Calculated properties

crystal & functional & E$_{rel}$ (start = 0) [eV] \\
\hline
Si: the Si(001) surface with 2 Cl and 1 O added, structure ccdd25 & PBEsol & -1.28 \\